A (102)-oriented surface of Sc2TiMn3Si3 (Amm2, orthorhombic) was studied in DFT-r2SCAN, where its surface formation energy equals 1.67 J m-2.
Within DFT-r2SCAN, SnGeSi2 (P2/m) is found to have an enthalpy of formation of 0.06 eV/atom.